An O atom (bonded to 1 In, 1 Ga and 1 Zn; 3.80 Å from the defect) at an O vacancy holding two H (charge +2; as one H on metal and a hydroxyl; the missing O was bonded to 2 In and 2 Zn; nearest metals Zn at 1.9 Å, Zn at 2.0 Å, In at 2.3 Å, In at 2.7 Å and Ga at 3.5 Å) in InGaZnO4 (amorphous, low density, 5.24 g/cm³) was studied in HSE06 on r²SCAN geometries (remark: such values missed their lab check; a learned potential made the glass), where its ¹⁷O quadrupolar coupling constant C_Q equals 5.85 MHz.